We ran DFT-HSE06 on the Hf–Hf complex (Hf_Al–Hf_Al) in corundum (Al2O3) (charge-state-specific ground-state geometry) (remark: not checked against measurements) and found that its relaxation volume (charge -1, Fermi level at the valence band top) is 25.4 Å³ and its relaxation volume (charge -1, Fermi level at the conduction band bottom) is 17.2 Å³. When N on O's site next to Sr on Hf's site in monoclinic HfO2 (P21/c) (in its lowest form at each charge) is calculated with DFT-r2SCAN (remark: not checked against measurements), the relaxation volume (charge +2, Fermi level at the valence band top) is 12.3 Å³ and the relaxation volume (charge +2, Fermi level at the conduction band bottom) is 14.0 Å³.